PBEsol on r2SCAN geometries predicts that a single interstitial La atom in a-Ni60Nb40 (relaxed from the largest voids, mean over sites) (remark: the same calculation in r2SCAN missed its lab check; a learned potential made the glass; other atoms move most in some hops; single hops understate the barrier to diffusion) has a lowest single-hop migration barrier of 1.82 eV.
r2SCAN gives substitutional P on the Si site with added H near the Si4O5N2/Si(001) interface (3.5 Å into the Si from interface 1) (remark: one site in one model; shallow levels aren't counted; its depth differs with its charge) a ground-state charge state in the p-type limit (EF at the Si VBM) of 2 e and an equilibrium defect charge for the Fermi level at EC of Si of 0.00 e.
optB88-vdW//rev-vdW-DF2 gives the splitting of surface-bound SiCl3F into surface-bound SiCl2F and one chlorine adatom on the nickel/silicon-terminated (010) face of NiSi (b the shortest axis, c the longest) (remark: the same calculation in rev-vdW-DF2 missed its lab check) an energy barrier for the surface reaction from the adsorbed initial state of 0.64 eV and a transition-state energy relative to the gas-phase reactant of 0.16 eV.
HSE06-D3(BJ)//r2SCAN+rVV10 predicts that the reaction N2H4(g) + CH3* → N2H3* + CH4(g) (exchange with a surface group; the molecule's H atom bonds to the surface group's C atom, and the rest of the molecule stays on the surface) at a surface In atom on otherwise hydrogen-covered InN(0001) surface (H on three top atoms in four, a neighbouring In bears H, 1.30 nm² cell) (remark: not checked against measurements) has an adsorption energy of the reactant before it reacts (negative values mean binding) of -1.66 eV and a ΔE_rxn from the separated reactants to the adsorbed products, prior to desorption of -0.54 eV.
HSE06 gives V_N-Be_Al in AlN (charge -1, spin 1/2, about Cs symmetry, nucleus: Al with 3 N at 1.92 to 1.96 Å, 2.98 Å from the atom with the most spin, mean of 2 alike) a site spin magnetisation (Voronoi-cell integration) of 0.156 electrons, a s-projected spin magnetization within the atom's PAW sphere of 0.009 electrons, a PAW-sphere p spin population of the atom of 0.027 electrons and an integrated d spin density inside the atomic PAW sphere of 0.015 electrons.
PBEsol on HSE06 geometries gives Ta_Hf-Sc_Hf in polar orthorhombic HfO2 (space group Pca21) (charge +1, spin 1/2, about C1 symmetry, nucleus: O with 2 Hf at 2.02 to 2.12 Å and 1 Sc at 2.14 Å, 2.67 Å from the atom with the most spin) (remark: the electron may be partly the host's own) an isotropic ¹⁷O hyperfine constant A_iso of -5.41 MHz, a uniaxial hyperfine constant b of the oxygen-17 nucleus (A∥ = a + 2b) of -14.5 MHz and a site spin magnetisation (Voronoi-cell integration) of 0.093 electrons.
ωB97M-V//r2SCAN+rVV10 predicts that the reaction O-Ni(iPr-amd)* + H2 → O-NiH* + HiPr-amd (co-reactant's ligand exchange; following O-H* + Ni(iPr-amd)2 → O-Ni(iPr-amd)* + HiPr-amd; the grafted Ni is bonded to one O and one OH of the surface; iPr-amd = N,N'-diisopropylacetamidinato) on α-cristobalite SiO2(101) with 4.9 Q3 silanols (single Si-OH) per nm² (1.63 nm² cell) (remark: r2SCAN+rVV10 missed its lab check on barriers; a spin crossing wasn't calculated; the reference surface isn't in its lowest form; the reference surface relaxed to a lower form; the saddle may be that of another motion; the surface has already gained unpaired spins) has a transition-state energy relative to the adsorbed state of 1.05 eV.
TASK gives interstitial C near the SiO2/4H-SiC interfaces on both polar faces (model 3) (0.9 Å into the amorphous SiO2 from interface 1, the Si face, (0001), of 4H-SiC against SiO2, bonded to 1 C + 1 H at charge +2, bonded to 1 C + 1 H + 1 Si at charge -2) (remark: one site in one model; the defect moves or rebonds away from this site; the same calculation in HSE06 missed its lab check) an effective Hubbard correlation energy U of the defect at charge +1 of 0.31 eV, an effective Hubbard correlation energy U of the defect at charge 0 of 3.17 eV and an effective Hubbard correlation energy U of the defect at charge -1 of -0.02 eV.